First-principles data

According to r2SCAN+rVV10, amorphous Te-Se-Sb (37 at.% Se and 9 at.% Sb, balance Te) (remark: a learned potential made the glass; its conductivities tend to be high) has a k_min(300 K) in the Cahill-Pohl model of 0.23 W m-1 K-1, a Cahill–Pohl κ_min in the high-temperature limit of 0.23 W m-1 K-1, a longitudinal sound velocity vl of 2.11 km s⁻¹ and a transverse sound velocity vt of 1.14 km s⁻¹.
At the r2SCAN+rVV10 level, amorphous Si93Al7 oxynitride with 35% N (remark: a learned potential made the glass) shows a k_min(300 K) in the Cahill-Pohl model of 1.3 W m-1 K-1, a Cahill–Pohl κ_min in the high-temperature limit of 1.6 W m-1 K-1, a longitudinal sound velocity vl of 7.54 km s⁻¹ and a transverse sound velocity vt of 4.40 km s⁻¹.
According to r2SCAN+rVV10, amorphous Ge-Te-Sb (30 at.% Te and 25 at.% Sb, balance Ge) (remark: a learned potential made the glass; its conductivities tend to be high) has a k_min(300 K) in the Cahill-Pohl model of 0.33 W m-1 K-1, a Cahill–Pohl κ_min in the high-temperature limit of 0.34 W m-1 K-1, a longitudinal sound velocity vl of 2.78 km s⁻¹ and a transverse sound velocity vt of 1.57 km s⁻¹.
According to r2SCAN+rVV10, amorphous Se-As (39 at.% As, balance Se) (remark: a learned potential made the glass; its conductivities tend to be high) has a k_min(300 K) in the Cahill-Pohl model of 0.26 W m-1 K-1, a Cahill–Pohl κ_min in the high-temperature limit of 0.26 W m-1 K-1, a longitudinal sound velocity vl of 2.16 km s⁻¹ and a transverse sound velocity vt of 1.14 km s⁻¹.
At the r2SCAN+rVV10 level, amorphous gallium zinc oxide (Ga0.65Zn0.35O1.325) (remark: a learned potential made the glass) shows a k_min(300 K) in the Cahill-Pohl model of 0.99 W m-1 K-1, a Cahill–Pohl κ_min in the high-temperature limit of 1.1 W m-1 K-1, a longitudinal sound velocity vl of 5.37 km s⁻¹ and a transverse sound velocity vt of 2.68 km s⁻¹.
According to r2SCAN+rVV10, amorphous tantalum titanium oxide (Ta0.57Ti0.43O2.285) (remark: a learned potential made the glass) has a k_min(300 K) in the Cahill-Pohl model of 0.87 W m-1 K-1, a Cahill–Pohl κ_min in the high-temperature limit of 0.95 W m-1 K-1, a longitudinal sound velocity vl of 4.56 km s⁻¹ and a transverse sound velocity vt of 2.41 km s⁻¹.
According to r2SCAN+rVV10, amorphous Al-La-Y-O (cation ratio Al:La:Y = 66:22:12) (remark: a learned potential made the glass) has a k_min(300 K) in the Cahill-Pohl model of 1.1 W m-1 K-1, a Cahill–Pohl κ_min in the high-temperature limit of 1.2 W m-1 K-1, a longitudinal sound velocity vl of 5.93 km s⁻¹ and a transverse sound velocity vt of 3.13 km s⁻¹.
According to r2SCAN+rVV10, amorphous Te-Se-Sb-S (24 at.% Se, 22 at.% Sb and 22 at.% S, balance Te) (remark: a learned potential made the glass; its conductivities tend to be high) has a k_min(300 K) in the Cahill-Pohl model of 0.26 W m-1 K-1, a Cahill–Pohl κ_min in the high-temperature limit of 0.27 W m-1 K-1, a longitudinal sound velocity vl of 2.30 km s⁻¹ and a transverse sound velocity vt of 1.24 km s⁻¹.
According to r2SCAN+rVV10, amorphous Te-Ag-P-Se (13 at.% Ag, 9 at.% P and 5 at.% Se, balance Te) (remark: a learned potential made the glass; its conductivities tend to be high) has a k_min(300 K) in the Cahill-Pohl model of 0.27 W m-1 K-1, a Cahill–Pohl κ_min in the high-temperature limit of 0.27 W m-1 K-1, a longitudinal sound velocity vl of 2.41 km s⁻¹ and a transverse sound velocity vt of 1.25 km s⁻¹.
According to r2SCAN+rVV10, amorphous In59Hf24Si17 oxide (remark: a learned potential made the glass) has a k_min(300 K) in the Cahill-Pohl model of 0.86 W m-1 K-1, a Cahill–Pohl κ_min in the high-temperature limit of 0.95 W m-1 K-1, a longitudinal sound velocity vl of 4.71 km s⁻¹ and a transverse sound velocity vt of 2.37 km s⁻¹.
At the r2SCAN+rVV10 level, amorphous germanium tantalum oxide (Ge0.5Ta0.5O2.25) (remark: a learned potential made the glass) shows a k_min(300 K) in the Cahill-Pohl model of 0.75 W m-1 K-1, a Cahill–Pohl κ_min in the high-temperature limit of 0.80 W m-1 K-1, a longitudinal sound velocity vl of 3.93 km s⁻¹ and a transverse sound velocity vt of 2.28 km s⁻¹.
At the r2SCAN+rVV10 level, amorphous Se-Sb-Si-Te (28 at.% Sb, 27 at.% Si and 10 at.% Te, balance Se) (remark: a learned potential made the glass; its conductivities tend to be high) shows a k_min(300 K) in the Cahill-Pohl model of 0.31 W m-1 K-1, a Cahill–Pohl κ_min in the high-temperature limit of 0.31 W m-1 K-1, a longitudinal sound velocity vl of 2.59 km s⁻¹ and a transverse sound velocity vt of 1.45 km s⁻¹.
At the r2SCAN+rVV10 level, amorphous silicon lithium oxide (Si0.9Li0.1O1.85) (remark: a learned potential made the glass) shows a k_min(300 K) in the Cahill-Pohl model of 1.0 W m-1 K-1, a Cahill–Pohl κ_min in the high-temperature limit of 1.2 W m-1 K-1, a longitudinal sound velocity vl of 5.64 km s⁻¹ and a transverse sound velocity vt of 3.50 km s⁻¹.
According to r2SCAN+rVV10, amorphous C-H-Si-O (28 at.% H, 11 at.% Si and 5 at.% O, balance C, ρ = 1.690 g/cm³) (remark: a learned potential made the glass) has a k_min(300 K) in the Cahill-Pohl model of 1.4 W m-1 K-1, a Cahill–Pohl κ_min in the high-temperature limit of 1.7 W m-1 K-1, a longitudinal sound velocity vl of 6.92 km s⁻¹ and a transverse sound velocity vt of 3.96 km s⁻¹.
At the r2SCAN+rVV10 level, amorphous Ge-Se-As (30 at.% Se and 28 at.% As, balance Ge) (remark: a learned potential made the glass; its conductivities tend to be high) shows a k_min(300 K) in the Cahill-Pohl model of 0.41 W m-1 K-1, a Cahill–Pohl κ_min in the high-temperature limit of 0.43 W m-1 K-1, a longitudinal sound velocity vl of 3.12 km s⁻¹ and a transverse sound velocity vt of 1.77 km s⁻¹.
At the r2SCAN+rVV10 level, amorphous C:H (17 at.% H, ρ = 1.867 g/cm³) (remark: a learned potential made the glass) shows a k_min(300 K) in the Cahill-Pohl model of 1.7 W m-1 K-1, a Cahill–Pohl κ_min in the high-temperature limit of 2.8 W m-1 K-1, a longitudinal sound velocity vl of 10.2 km s⁻¹ and a transverse sound velocity vt of 5.82 km s⁻¹.
According to r2SCAN+rVV10, amorphous SiC0.262N0.277 (ρ = 2.502 g/cm³) (remark: a learned potential made the glass) has a k_min(300 K) in the Cahill-Pohl model of 1.3 W m-1 K-1, a Cahill–Pohl κ_min in the high-temperature limit of 1.7 W m-1 K-1, a longitudinal sound velocity vl of 8.53 km s⁻¹ and a transverse sound velocity vt of 5.24 km s⁻¹.
At the r2SCAN+rVV10 level, amorphous In57Ga24Sn19 oxide (remark: a learned potential made the glass) shows a k_min(300 K) in the Cahill-Pohl model of 0.95 W m-1 K-1, a Cahill–Pohl κ_min in the high-temperature limit of 1.1 W m-1 K-1, a longitudinal sound velocity vl of 5.22 km s⁻¹ and a transverse sound velocity vt of 2.63 km s⁻¹.
According to r2SCAN+rVV10, amorphous ZTO (Zn:Sn = 70:30) (remark: a learned potential made the glass) has a k_min(300 K) in the Cahill-Pohl model of 0.97 W m-1 K-1, a Cahill–Pohl κ_min in the high-temperature limit of 1.1 W m-1 K-1, a longitudinal sound velocity vl of 5.24 km s⁻¹ and a transverse sound velocity vt of 2.59 km s⁻¹.
According to r2SCAN+rVV10, amorphous silicon aluminum zirconium oxide (Si0.42Al0.4Zr0.18O1.8) (remark: a learned potential made the glass) has a k_min(300 K) in the Cahill-Pohl model of 1.1 W m-1 K-1, a Cahill–Pohl κ_min in the high-temperature limit of 1.3 W m-1 K-1, a longitudinal sound velocity vl of 6.25 km s⁻¹ and a transverse sound velocity vt of 3.49 km s⁻¹.
According to r2SCAN+rVV10, amorphous HfSiON (30.3 at.% Hf, 5.4 at.% Si, 50.2 at.% O and 14.1 at.% N) (remark: a learned potential made the glass) has a k_min(300 K) in the Cahill-Pohl model of 0.92 W m-1 K-1, a Cahill–Pohl κ_min in the high-temperature limit of 1.0 W m-1 K-1, a longitudinal sound velocity vl of 4.91 km s⁻¹ and a transverse sound velocity vt of 2.52 km s⁻¹.
According to r2SCAN+rVV10, amorphous Ti54Nb26Bi20 oxide (remark: a learned potential made the glass) has a k_min(300 K) in the Cahill-Pohl model of 0.89 W m-1 K-1, a Cahill–Pohl κ_min in the high-temperature limit of 0.99 W m-1 K-1, a longitudinal sound velocity vl of 4.73 km s⁻¹ and a transverse sound velocity vt of 2.56 km s⁻¹.
At the r2SCAN+rVV10 level, amorphous aluminum yttrium silicon hafnium oxide (Al0.45Y0.24Si0.19Hf0.12O1.655) (remark: a learned potential made the glass) shows a k_min(300 K) in the Cahill-Pohl model of 1.1 W m-1 K-1, a Cahill–Pohl κ_min in the high-temperature limit of 1.3 W m-1 K-1, a longitudinal sound velocity vl of 6.11 km s⁻¹ and a transverse sound velocity vt of 3.29 km s⁻¹.
According to r2SCAN+rVV10, amorphous Se-Ge-Ga (15 at.% Ge and 10 at.% Ga, balance Se) (remark: a learned potential made the glass; its conductivities tend to be high) has a k_min(300 K) in the Cahill-Pohl model of 0.26 W m-1 K-1, a Cahill–Pohl κ_min in the high-temperature limit of 0.26 W m-1 K-1, a longitudinal sound velocity vl of 2.18 km s⁻¹ and a transverse sound velocity vt of 1.19 km s⁻¹.
At the r2SCAN+rVV10 level, an amorphous solid of 81.5% SiO2, 18.5% Na2O by moles (remark: a learned potential made the glass) shows a k_min(300 K) in the Cahill-Pohl model of 0.96 W m-1 K-1, a Cahill–Pohl κ_min in the high-temperature limit of 1.1 W m-1 K-1, a longitudinal sound velocity vl of 5.23 km s⁻¹ and a transverse sound velocity vt of 3.09 km s⁻¹.
According to r2SCAN+rVV10, amorphous Hf91Zr9 oxynitride with 46% N (remark: a learned potential made the glass) has a k_min(300 K) in the Cahill-Pohl model of 0.91 W m-1 K-1, a Cahill–Pohl κ_min in the high-temperature limit of 1.0 W m-1 K-1, a longitudinal sound velocity vl of 4.94 km s⁻¹ and a transverse sound velocity vt of 2.54 km s⁻¹.
According to r2SCAN+rVV10, amorphous niobium titanium silicon oxide (Nb0.47Ti0.47Si0.06O2.235) (remark: a learned potential made the glass) has a k_min(300 K) in the Cahill-Pohl model of 0.97 W m-1 K-1, a Cahill–Pohl κ_min in the high-temperature limit of 1.1 W m-1 K-1, a longitudinal sound velocity vl of 5.17 km s⁻¹ and a transverse sound velocity vt of 2.82 km s⁻¹.
At the r2SCAN+rVV10 level, amorphous Se-Si-As-Te (23 at.% Si, 18 at.% As and 18 at.% Te, balance Se) (remark: a learned potential made the glass; its conductivities tend to be high) shows a k_min(300 K) in the Cahill-Pohl model of 0.26 W m-1 K-1, a Cahill–Pohl κ_min in the high-temperature limit of 0.26 W m-1 K-1, a longitudinal sound velocity vl of 2.27 km s⁻¹ and a transverse sound velocity vt of 1.22 km s⁻¹.
At the r2SCAN+rVV10 level, amorphous aluminum boron silicon oxide (Al0.57B0.35Si0.08O1.54) (remark: a learned potential made the glass) shows a k_min(300 K) in the Cahill-Pohl model of 1.3 W m-1 K-1, a Cahill–Pohl κ_min in the high-temperature limit of 1.7 W m-1 K-1, a longitudinal sound velocity vl of 6.96 km s⁻¹ and a transverse sound velocity vt of 4.00 km s⁻¹.
According to r2SCAN+rVV10, amorphous Zr60Sr40 oxide (remark: a learned potential made the glass) has a k_min(300 K) in the Cahill-Pohl model of 0.88 W m-1 K-1, a Cahill–Pohl κ_min in the high-temperature limit of 0.98 W m-1 K-1, a longitudinal sound velocity vl of 5.20 km s⁻¹ and a transverse sound velocity vt of 2.71 km s⁻¹.
At the r2SCAN+rVV10 level, amorphous Se-Te-Ge (26 at.% Te and 24 at.% Ge, balance Se) (remark: a learned potential made the glass; its conductivities tend to be high) shows a k_min(300 K) in the Cahill-Pohl model of 0.24 W m-1 K-1, a Cahill–Pohl κ_min in the high-temperature limit of 0.24 W m-1 K-1, a longitudinal sound velocity vl of 2.14 km s⁻¹ and a transverse sound velocity vt of 1.17 km s⁻¹.
According to r2SCAN+rVV10, amorphous Te-Sb-Ge (37 at.% Sb and 6 at.% Ge, balance Te) (remark: a learned potential made the glass; its conductivities tend to be high) has a k_min(300 K) in the Cahill-Pohl model of 0.23 W m-1 K-1, a Cahill–Pohl κ_min in the high-temperature limit of 0.24 W m-1 K-1, a longitudinal sound velocity vl of 2.20 km s⁻¹ and a transverse sound velocity vt of 1.18 km s⁻¹.